Calculated properties

compound & space group & case & functional & remark & result \\
\hline
wurtzite AlN & P63mc & Zr on Al's site next to a vacancy of N, in its lowest form at each charge & DD-r2SCAN & not checked against measurements & (0/-1) defect level above the top of the valence band 4.83 eV; rate of change with pressure of E$_{T}$ − E$_{V}$ for the (0/-1) level 7 meV/GPa; d(E$_{C}$ − E$_{T}$)/dp, 0/-1 level 36 meV/GPa \\
rhombohedral ordered PbZr$_{0.5}$Ti$_{0.5}$O$_{3}$ & R3m & nitrogen at an interstitial site & HSE06 hybrid DFT & a lower state may be missing; the guest may have taken a host atom's site; the host's gap is unsure; this method missed its lab check & (-1/-3) defect level above the top of the valence band 2.58 eV; (-1/-3) defect level below the bottom of the conduction band 1.35 eV \\
Sn_W-V_Se defect pair in a free-standing 2H-WSe$_{2}$ monolayer & - & - & r2SCAN+rVV10+SOC & such values missed their lab check & (+1/0) defect level above the top of the valence band -0.18 eV; (+1/0) defect level below the bottom of the conduction band 1.60 eV; (+1/0) transition level referenced to vacuum -5.27 eV; (0/-1) defect level above the top of the valence band 0.63 eV; (0/-1) defect level below the bottom of the conduction band 0.79 eV; (0/-1) transition level referenced to vacuum -4.46 eV \\
alpha-tin monoxide & - & rhodium-for-tin substitution & DD-RSH-CAM & an unsure finite-size correction; less sure for a partly filled d or f shell; the host's gap may be too wide; this method missed its lab check & (0/-1) defect level above the top of the valence band 0.15 eV; (0/-1) defect level below the bottom of the conduction band 0.35 eV \\
3R-MoS2 & R3m & B on Mo's site & G0W0 from r2SCAN + r2SCAN+rVV10 relaxation energies & a doubtful quasiparticle; not converged with the cell's size; not checked against measurements & (0/-1) defect level above the top of the valence band 0.34 eV \\
Al on S's site in free-standing monolayer 1T-SnS2 & - & - & r2SCAN+rVV10+SOC & the same atoms are lower as another defect; such values missed their lab check & (0/-1) defect level above the top of the valence band 1.92 eV; (0/-1) defect level below the bottom of the conduction band 0.04 eV; (0/-1) transition level referenced to vacuum -5.19 eV; (-1/-2) defect level above the top of the valence band 2.59 eV; (-1/-2) defect level below the bottom of the conduction band -0.63 eV; (-1/-2) transition level referenced to vacuum -4.52 eV \\
polar orthorhombic hafnium oxide & Pca2$_{1}$ & selenium-for-oxygen substitution, on the 4a site with 3 Hf + 1 O neighbours at a mean 2.21 Å & G0W0 from r2SCAN + r2SCAN relaxation energies & an unsure finite-size correction; the host's gap may be too narrow; not converged with the cell's size; not checked against measurements & (+4/+2) defect level above the top of the valence band 1.30 eV \\
an adatom of Ti on free-standing monolayer PdS2 (pentagonal) & - & - & r2SCAN+rVV10 & an unsure charge correction; such values missed their lab check & (-1/-2) defect level above the top of the valence band 2.19 eV; (-1/-2) defect level below the bottom of the conduction band -0.75 eV; (-1/-2) transition level referenced to vacuum -3.57 eV \\
β-silicon nitride & - & arsenic-for-silicon substitution, net spin 0 μB at charge +1 and 1 μB at charge 0 & HSE06 hybrid DFT & one charge is never the lowest (negative U) & (+1/0) defect level above the top of the valence band 3.66 eV; (+1/0) defect level below the bottom of the conduction band 2.10 eV \\
4H-SiC & P63mc & Rh on Si's site, on the hexagonal site of Si, net spin 1 μB at charge 0 and 2 μB at charge -1 & HISS & this method missed its lab check & (0/-1) defect level above the top of the valence band 2.36 eV; (0/-1) defect level below the bottom of the conduction band 1.32 eV \\
YAG (YAG) & Ia$\bar{3}$d & tantalum-for-yttrium substitution & DD-RSH-CAM & spin-orbit coupling matters here, and is left out; less sure for a partly filled d or f shell; the carriers may be the host's own; a charge may not be stable; the host's gap may be too wide & (0/-1) defect level above the top of the valence band 7.45 eV; (0/-1) defect level below the bottom of the conduction band 0.64 eV \\
triclinic ordered Hf$_{0.5}$Zr$_{0.5}$O$_{2}$ & P$\bar{1}$ & arsenic-for-oxygen substitution, an ordered alloy, on the 2i site with 1 Hf + 2 Zr + 1 O neighbours at a mean 2.20 Å & HSE06 hybrid DFT & an unsure finite-size correction; the host's gap may be too narrow; not checked against measurements & (+5/+3) defect level above the top of the valence band 1.98 eV; (+5/+3) defect level below the bottom of the conduction band 3.47 eV \\